Computed values

According to r²SCAN and r²SCAN+rVV10, NbSeO5 (P1) has an electronic dielectric constant of 4.18, an ionic permittivity of 18.4, a refraction index of 2.04, a birefringence of 0.349, a sub-gap reflectivity R of 0.118 and an electronic polarizability αe of 11.7 Å³ per formula unit.